Calculations on the complex formed by Zn-site Mg and the Zn vacancy in wurtzite ZnO (charge +1, spin 3/2, about Cs symmetry, nucleus: Zn with 4 O at 1.94 to 2.00 Å, 2.0 Å from the atom with the most spin, mean of 2 alike, the higher in isotropic coupling's size of 2 such) with HSE06 hybrid DFT yield a zinc-67 nuclear quadrupole coupling constant (NQCC) of 16.8 MHz, an EFG asymmetry parameter η of 0.29, a spin density integrated over the atom's Voronoi cell of 0.005 electrons, a local s-channel spin population (PAW-sphere projection) of -0.005 electrons, an atomic p spin population ρp (PAW sphere) of -0.006 electrons and a d-orbital spin population in the atom's PAW sphere of 0.017 electrons.
With PBEsol on HSE06 geometries, we obtain for Ir on Ga's site in InGaZnO4 (space group P2/m) (Ga and Zn ordered in rows, charge +3, spin 1/2, about Cs symmetry, nucleus: Zn with 4 O at 1.92 to 2.22 Å, 3.46 Å from the atom with the most spin, mean of 2 alike) a zinc-67 nuclear quadrupole coupling constant (NQCC) of 36.7 MHz and a spin density integrated over the atom's Voronoi cell of 0.000 electrons.